crystal & space group & system & method & remark & result \\
\hline
alpha-quartz SiO2 & P3221 & C on O's site next to F on O's site, net spin 0 μB at charge +1 and 1 μB at charge 0 & HSE06 hybrid DFT & such energies were too low in their lab check & vertical emission energy if radiative (electron capture at charge +1) 5.08 eV; vertical photoionization energy (electron release from charge 0) 7.42 eV; vertical emission energy if radiative (hole capture at charge 0) 0.40 eV; vertical photoionization energy (hole release from charge +1) 2.74 eV \\
diamond cubic Si & Fd-3m & Zn on Si's site next to interstitial C, net spin 0 μB at charge 0 and 1 μB at charge -1, in a metastable form at charge -1 & HSE06 hybrid DFT & it has rearranged away from the named sites; the same atoms are lower as another defect; one charge would lose its carrier to a band; such energies were too low in their lab check & vertical emission energy if radiative (hole capture at charge -1) 1.11 eV \\
cubic Y2O3 & Ia-3 & Mn on Y's site, on the Y site with 6 O neighbours at a mean 2.28 Å, net spin 4 μB at charge +2 and 3 μB at charge +1 & HISS & the same atoms are lower as another defect; such values missed their lab check & vertical emission energy if radiative (electron capture at charge +2) 4.43 eV \\
hexagonal La2O3 & P-3m1 & vanadium (V, which isn't a vacancy) on La's site, net spin 0 μB at charge +2 and 1 μB at charge +1 & r2SCAN meta-GGA & such energies were too low in their lab check & vertical emission energy if radiative (electron capture at charge +2) 0.81 eV; vertical photoionization energy (electron release from charge +1) 3.29 eV \\
monoclinic zirconium dioxide & P2$_{1}$/c & arsenic replacing oxygen, on O bonded to 4 Zr at 2.21 Å on average, magnetization 1 μB per cell at charge +4 and 0 μB per cell at charge +3 & HISS & it has rearranged away from the named sites; one charge is never the lowest (negative U); the host also self-traps holes; such values missed their lab check & vertical emission energy if radiative (hole capture at charge +3) 1.21 eV; vertical photoionization energy (hole release from charge +4) 3.10 eV \\
cadmium telluride (CdTe) & - & rhenium replacing cadmium, overall spin moment 4 μB when the defect charge is +1, 5 μB when it is 0, metastable arrangement when it is +1 & DD-r2SCAN & such values missed their lab check & vertical emission energy if radiative (electron capture at charge +1) 0.76 eV; vertical photoionization energy (electron release from charge 0) 1.40 eV; vertical emission energy if radiative (hole capture at charge 0) 0.40 eV; vertical photoionization energy (hole release from charge +1) 1.04 eV \\
wurtzite GaN & P63mc & Mn on Ga's site next to a vacancy of N, net spin 4 μB at charge +3 and 3 μB at charge +2 & r2SCAN meta-GGA & the spin is unsure; one charge would lose its carrier to a band; such energies were too low in their lab check & vertical emission energy if radiative (electron capture at charge +3) 1.89 eV; vertical photoionization energy (hole release from charge +3) 0.48 eV \\
hafnia (HfO$_{2}$) & Pca2$_{1}$ & carbon replacing oxygen, on O bonded to 4 Hf at 2.18 Å on average, magnetization 1 μB per cell at charge -1 and 0 μB per cell at charge -2 & HSE06 hybrid DFT & such energies were too low in their lab check & vertical emission energy if radiative (electron capture at charge -1) 1.90 eV; vertical photoionization energy (electron release from charge -2) 4.03 eV; vertical emission energy if radiative (hole capture at charge -2) 2.05 eV; vertical photoionization energy (hole release from charge -1) 4.18 eV \\
alpha-aluminum oxide & R$\bar{3}$c & tellurium replacing oxygen, μ$_{tot}$(q = +1) = 1 μB, μ$_{tot}$(q = 0) = 0 μB & HSE06 hybrid DFT & such energies were too low in their lab check & vertical emission energy if radiative (electron capture at charge +1) 3.03 eV; vertical photoionization energy (electron release from charge 0) 5.72 eV; vertical emission energy if radiative (hole capture at charge 0) 2.40 eV; vertical photoionization energy (hole release from charge +1) 5.08 eV \\
4H-silicon carbide & P6$_{3}$mc & pair made of a hydrogen interstitial defect and vanadium replacing silicon, quasi-cubic Si site, spin moment 0 μB in charge state +2 and 1 μB in charge state +1 & DD-r2SCAN & such values missed their lab check & vertical emission energy if radiative (electron capture at charge +2) 2.27 eV; vertical photoionization energy (electron release from charge +1) 3.24 eV; vertical emission energy if radiative (hole capture at charge +1) 0.26 eV; vertical photoionization energy (hole release from charge +2) 1.23 eV \\
HZO (HfZrO$_{4}$) & Pc & pair made of a hydrogen interstitial defect and scandium replacing hafnium, overall spin moment 1 μB when the defect charge is +1, 0 μB when it is 0, metastable arrangement when it is +1 & DD-r2SCAN & such values missed their lab check & vertical emission energy if radiative (electron capture at charge +1) 4.08 eV \\
quartz-type germania & - & magnesium replacing germanium, μ$_{tot}$(q = +1) = 1 μB, μ$_{tot}$(q = 0) = 0 μB & r2SCAN meta-GGA & it has rearranged away from the named sites; the same atoms are lower as another defect; such energies were too low in their lab check & vertical emission energy if radiative (electron capture at charge +1) 2.57 eV; vertical photoionization energy (electron release from charge 0) 4.14 eV; vertical emission energy if radiative (hole capture at charge 0) 0.07 eV; vertical photoionization energy (hole release from charge +1) 1.65 eV \\
β-gallium(III) oxide & - & pair made of the gallium vacancy and fluorine replacing oxygen, Ga site: 4-fold O coordination, mean distance 1.84 Å, O site: 3-fold Ga coordination, mean distance 1.91 Å, net moment 1 μB (q = -1) and 0 μB (q = -2), metastable geometry for q = -2 & HISS & such values missed their lab check & vertical emission energy if radiative (electron capture at charge -1) 1.05 eV; vertical photoionization energy (electron release from charge -2) 3.88 eV \\
HfSiO4 & I41/amd & Zn on Hf's site, net spin 2 μB at charge +2 and 1 μB at charge +1 & HSE06 hybrid DFT & the same atoms are lower as another defect; such energies were too low in their lab check & vertical emission energy if radiative (electron capture at charge +2) 5.84 eV; vertical photoionization energy (hole release from charge +2) 1.40 eV \\
gallium(III) arsenide (GaAs) & - & pair made of the gallium vacancy and silicon replacing arsenic, μ$_{tot}$(q = 0) = 0 μB, μ$_{tot}$(q = -1) = 1 μB & DD-r2SCAN & it has rearranged away from the named sites; the same atoms are lower as another defect; one charge is never the lowest (negative U); such values missed their lab check & vertical emission energy if radiative (electron capture at charge 0) 0.16 eV; vertical photoionization energy (hole release from charge 0) 1.19 eV \\
β-silicon nitride & - & tantalum interstitial defect, μ$_{tot}$(q = +3) = 2 μB, μ$_{tot}$(q = +2) = 3 μB & r2SCAN meta-GGA & such energies were too low in their lab check & vertical emission energy if radiative (electron capture at charge +3) 4.47 eV; vertical photoionization energy (hole release from charge +3) 0.52 eV \\
zinc(II) oxide (ZnO) & - & pair made of the zinc vacancy and indium replacing zinc, μ$_{tot}$(q = 0) = 1 μB, μ$_{tot}$(q = -1) = 0 μB & r2SCAN meta-GGA & such energies were too low in their lab check & vertical emission energy if radiative (electron capture at charge 0) 0.70 eV; vertical photoionization energy (electron release from charge -1) 1.25 eV; vertical photoionization energy (hole release from charge 0) 0.56 eV \\
zinc-blende SiGe & - & pair made of the silicon vacancy and boron replacing silicon, ordered alloy, total magnetic moment 0 μB for q = +1 and 1 μB for q = 0 & DD-r2SCAN & the same atoms are lower as another defect; such values missed their lab check & vertical emission energy if radiative (electron capture at charge +1) 0.91 eV; vertical photoionization energy (hole release from charge +1) 0.18 eV \\
ZrSiO4 & I41/amd & N on O's site, net spin 1 μB at charge +4 and 2 μB at charge +3 & HISS & it has rearranged away from the named sites; the same atoms are lower as another defect; one charge is never the lowest (negative U); such values missed their lab check & vertical emission energy if radiative (electron capture at charge +4) 3.39 eV; vertical photoionization energy (hole release from charge +4) 4.03 eV \\
aluminum arsenide (AlAs) & - & vanadium replacing aluminum, μ$_{tot}$(q = 0) = 2 μB, μ$_{tot}$(q = -1) = 3 μB & HISS & such values missed their lab check & vertical emission energy if radiative (electron capture at charge 0) 0.52 eV; vertical photoionization energy (electron release from charge -1) 0.98 eV; vertical emission energy if radiative (hole capture at charge -1) 1.39 eV; vertical photoionization energy (hole release from charge 0) 1.86 eV \\
magnesia (MgO) & - & vanadium replacing magnesium, μ$_{tot}$(q = +1) = 2 μB, μ$_{tot}$(q = 0) = 3 μB & r2SCAN meta-GGA & such energies were too low in their lab check & vertical emission energy if radiative (electron capture at charge +1) 1.41 eV; vertical photoionization energy (electron release from charge 0) 3.90 eV; vertical emission energy if radiative (hole capture at charge 0) 1.79 eV; vertical photoionization energy (hole release from charge +1) 4.29 eV \\
IGZO (InGaZnO$_{4}$) & P2/m & pair made of the gallium vacancy and aluminum replacing gallium, ordered-cation model, N↑ − N↓ equivalent to 1 μB at q = -2 and 0 μB at q = -3, q = -3 not in its lowest-energy configuration but a metastable one & HISS & such values missed their lab check & vertical emission energy if radiative (electron capture at charge -2) 0.21 eV; vertical photoionization energy (electron release from charge -3) 3.09 eV; vertical emission energy if radiative (hole capture at charge -3) 0.95 eV; vertical photoionization energy (hole release from charge -2) 3.83 eV \\
rhombohedral perovskite LAO & - & manganese replacing aluminum, μ$_{tot}$(q = +1) = 3 μB, μ$_{tot}$(q = 0) = 4 μB & r2SCAN meta-GGA & a lower electronic state was found; such energies were too low in their lab check & vertical emission energy if radiative (electron capture at charge +1) 0.68 eV; vertical photoionization energy (electron release from charge 0) 3.20 eV; vertical emission energy if radiative (hole capture at charge 0) 1.19 eV; vertical photoionization energy (hole release from charge +1) 3.71 eV \\
anatase (titania) & - & titanium vacancy, overall spin moment 1 μB when the defect charge is -1, 0 μB when it is -2, metastable arrangement when it is -1 & DD-r2SCAN & one charge is never the lowest (negative U); such values missed their lab check & vertical emission energy if radiative (electron capture at charge -1) 0.09 eV; vertical photoionization energy (electron release from charge -2) 3.66 eV \\
tungstenite (tungsten disulphide) & P6$_{3}$/mmc & nitrogen replacing sulfur, μ$_{tot}$(q = 0) = 1 μB, μ$_{tot}$(q = -1) = 0 μB & HISS & such values missed their lab check & vertical emission energy if radiative (electron capture at charge 0) 1.45 eV; vertical photoionization energy (electron release from charge -1) 1.49 eV; vertical emission energy if radiative (hole capture at charge -1) 0.15 eV; vertical photoionization energy (hole release from charge 0) 0.20 eV \\
antiferrodistortive STO & - & rhenium replacing titanium, μ$_{tot}$(q = +3) = 0 μB, μ$_{tot}$(q = +2) = 1 μB & DD-r2SCAN & depends on the cell's size; may include a distortion of the host itself; such values missed their lab check & vertical emission energy if radiative (electron capture at charge +3) 0.61 eV; vertical photoionization energy (electron release from charge +2) 2.50 eV; vertical emission energy if radiative (hole capture at charge +2) 1.25 eV; vertical photoionization energy (hole release from charge +3) 3.14 eV \\
rutile stannic oxide & - & cadmium replacing tin, μ$_{tot}$(q = -1) = 1 μB, μ$_{tot}$(q = -2) = 0 μB & DD-r2SCAN & such values missed their lab check & vertical emission energy if radiative (electron capture at charge -1) 1.57 eV; vertical photoionization energy (electron release from charge -2) 2.90 eV; vertical emission energy if radiative (hole capture at charge -2) 1.08 eV; vertical photoionization energy (hole release from charge -1) 2.42 eV \\
aluminum nitride (AlN) & - & pair made of the aluminum vacancy and scandium replacing aluminum, overall spin moment 1 μB when the defect charge is -2, 0 μB when it is -3, metastable arrangement when it is -2 & r2SCAN meta-GGA & such energies were too low in their lab check & vertical emission energy if radiative (electron capture at charge -2) 1.92 eV; vertical photoionization energy (electron release from charge -3) 3.16 eV; vertical emission energy if radiative (hole capture at charge -3) 1.74 eV; vertical photoionization energy (hole release from charge -2) 2.99 eV \\
cubic zinc sulphide & - & copper replacing zinc, μ$_{tot}$(q = 0) = 1 μB, μ$_{tot}$(q = -1) = 0 μB & r2SCAN meta-GGA & such energies were too low in their lab check & vertical emission energy if radiative (electron capture at charge 0) 1.79 eV; vertical photoionization energy (electron release from charge -1) 2.18 eV; vertical emission energy if radiative (hole capture at charge -1) 0.53 eV; vertical photoionization energy (hole release from charge 0) 0.92 eV \\
C & Fd-3m & Cd on C's site, net spin 1 μB at charge -1 and 0 μB at charge -2 & HSE06 hybrid DFT & such energies were too low in their lab check & vertical emission energy if radiative (electron capture at charge -1) 1.71 eV; vertical photoionization energy (electron release from charge -2) 1.92 eV; vertical emission energy if radiative (hole capture at charge -2) 3.37 eV; vertical photoionization energy (hole release from charge -1) 3.59 eV \\
disilicon dinitride oxide (Si$_{2}$N$_{2}$O) & Cmc2$_{1}$ & boron replacing silicon, μ$_{tot}$(q = +1) = 2 μB, μ$_{tot}$(q = 0) = 1 μB & HSE06 hybrid DFT & such energies were too low in their lab check & vertical emission energy if radiative (electron capture at charge +1) 5.43 eV; vertical photoionization energy (hole release from charge +1) 1.17 eV \\
gallium(III) phosphide (GaP) & - & tantalum replacing gallium, μ$_{tot}$(q = +1) = 1 μB, μ$_{tot}$(q = 0) = 2 μB & DD-r2SCAN & such values missed their lab check & vertical emission energy if radiative (electron capture at charge +1) 1.47 eV; vertical photoionization energy (electron release from charge 0) 1.69 eV; vertical emission energy if radiative (hole capture at charge 0) 0.66 eV; vertical photoionization energy (hole release from charge +1) 0.89 eV \\